{"formula": "NaBa4Sc2B8O18ICl2", "sg": "P4_2nm", "xc": "r²SCAN", "shear modulus of elasticity [GPa]": 26, "E [GPa]": 66}
{"formula": "Ga2SiS", "sg": "I-42d", "case": "temperature: 300", "xc": "HSE06", "κ_ph at 300 K along the most thermally conductive direction, from the BTE at the HSE06 level [W/(m K)]": 12.98, "isotopically pure mean κ_L at 300 K (HSE06, BTE) [W/(m K)]": 12.36, "four-phonon scattering rate normalized to the total rate for heat-carrying phonons at 300 K (BTE at the HSE06 level) [%]": 9.2, "phonon MFP at 50% of cumulative κ_L at 300 K from the HSE06 Boltzmann transport equation [nm]": 172.7, "lattice thermal conductivity κ_a at 300 K (Boltzmann transport, HSE06 hybrid functional) [W/(m K)]": 11.81, "lattice thermal conductivity along the b axis at 300 K from the Boltzmann transport equation with HSE06 [W/(m K)]": 11.81}
{"formula": "MnGa2Ge", "sg": "P4_2/mnm", "xc": "HSE06", "calculated E_g (direct) [eV]": 0.26}
{"formula": "ScGaNb2O8", "sg": "P2", "xc": "r²SCAN", "net spin moment [μB/atom]": 0.00}
{"formula": "Be3BrCl5", "sg": "Pna21", "xc": "HSE06+D3", "formation enthalpy [eV per atom]": -1.50}
{"formula": "wurtzite ZnS", "case": "temperature: 800", "xc": "Boltzmann equation in the hybrid HSE06", "avg. phonon linewidth/frequency (800 K, BTE, HSE06) [%]": 6.03}
{"formula": "LaIr2CdBi2", "sg": "P-4m2", "xc": "r2SCAN+rVV10", "D_calc [g cm⁻³]": 11.86, "E_hull (compound itself excluded from the hull) [meV atom⁻¹]": 213, "E_coh [eV per atom]": 4.56, "electronic DOS g(E_F) [per eV per atom]": 0.69}
{"formula": "Sr2CaSn6N6", "sg": "R-3", "xc": "r²SCAN", "net spin moment [μB/atom]": 0.00}